Calculated properties

* Ca3ZnO4 (Pm-3m): DFT (PBEsol) atomic volume 12.7 Å^3/atom